triclinic C12H12AgN3O5 (space group P-1) by r2SCAN+rVV10 => average QTAIM charge of Ag 0.70 e, average QTAIM charge of C 0.34 e, average QTAIM charge of O -0.79 e, average QTAIM charge of N -0.53 e, average QTAIM charge of H 0.07 e